| formula | symmetry | functional | energy above hull [meV/atom] | cohesive energy [eV/atom] | density [g/cm³] | formation energy with spin-orbit coupling [eV/atom] |
|---|---|---|---|---|---|---|
| Ag2TeSeS2 | Cc | r2SCAN+rVV10 | 16 | 3.02 | 5.75 | -0.061 |